1. OH-terminated amorphous SiO₂ (4.1 OH nm⁻²), etch step (*O)3Si(OH) + H2O(g) + H2O(g) → (*O)2Si(OH)2 + *OH + H2O(g) (H2O breaking the Si-O back bond, with a second H2O as the proton's relay), reacting Si initially has O nearest neighbors at 1.60, 1.63, 1.64 and 1.64 Å and loses its bond to the one at 1.64 Å, 1.45 nm² cell: r²SCAN+rVV10 (remark: one patch of a glass that a learned potential made; one site of one small amorphous model; the surface is metastable, as it has a lower form) ΔZPE‡ (relative to the adsorbed state) -0.04 eV, zero-point correction to the barrier measured from the separated reactants 0.16 eV, zero-point energy correction to the co-adsorption energy of the two reactant molecules 0.19 eV, change in zero-point energy from isolated reactants to isolated products 0.10 eV
2. otherwise clean silicon (001)-(2×1) surface, reaction PHC(CH3)3* → PH* + H* + CH2C(CH3)2(g) (β-hydride elimination; the group's β H atom goes to a surface Si atom that is three or more bonds from its site) at the two atoms of one dimer (Si-PHC(CH3)3 and Si-H), A = 2.36 nm² per surface cell: r²SCAN+rVV10 (remark: the surface rearranged as it relaxed) E_ZPE(TS) − E_ZPE(initial state) -0.15 eV, zero-point vibrational energy (ZPVE) correction to the reaction energy for forming the separated products -0.17 eV
3. otherwise H-passivated Si(001)-2×1 surface with rebonded SB steps, reaction SiH4(g) → SiH3* + H* (dissociative adsorption) at two neighbouring rebonded atoms at a step's foot (bare Ge and bare Ge), A = 4.73 nm² per surface cell: r²SCAN+rVV10 ΔZPE‡ (transition state minus adsorbed state) -0.03 eV, difference in zero-point energy between the transition state and the separated reactants -0.01 eV, ΔZPE_ads before reaction 0.02 eV, zero-point correction to ΔE_rxn, from the separated reactants to the product 0.04 eV
4. otherwise chlorine-terminated Ge(001) 2x1 surface, reaction BH3(g) → BH2* + H* (dissociative adsorption) at the two atoms of one dimer (bare Ge and bare Ge), A = 2.56 nm² per surface cell: r²SCAN+rVV10 ΔZPE‡ (transition state minus adsorbed state) -0.04 eV, difference in zero-point energy between the transition state and the separated reactants 0.04 eV, ΔZPE_ads before reaction 0.09 eV
5. β-Si3N4(0001) with 6.0 NH2 and 6.0 NH per nm², reaction N-SiH3* + N → N-SiH2* + NH (hydrogen abstraction by a radical; following N-H* + SiH3(NiPr2) → N-SiH3* + HNiPr2; the grafted Si is bonded to one NH of the surface), 1.50 nm² cell: r²SCAN+rVV10 zero-point correction to the barrier height measured from the adsorbed reactants -0.12 eV, zero-point vibrational energy (ZPVE) correction to the transition state energy with respect to the isolated reactants -0.11 eV, zero-point vibrational energy (ZPVE) correction to the energy of reaction, from separated reactants to separated products -0.06 eV